Calculated properties

We ran PET-OMat-S (machine-learned potential) on a neutral missing Ti atom (v_{Ti}) (site 2 of 2) in Ti₄InAlC₂ in P6̄m2, hexagonal (32-atom simulation cell, with respect to the elemental phases) and found that its energy of formation is 4.63 eV.

We ran r2SCAN on a neutral Cu interstitial in Zr5CuSn3 in P63/mcm (36-atom cell, from the pure elements) and found that its energy of formation is 2.11 eV.